Compound, System, Theory, Remark, Summed spin population Σρ(Si) [electrons], Summed spin population Σρ(Zn) [electrons]
c-silicon, "zinc–zinc defect pair (Zn_Si–Zn_Si), charge 0, spin 1, about D3d symmetry", PBEsol on HSE06 geometries, the ground state is unsure; probably depends on the cell's size, 1.81, 0.19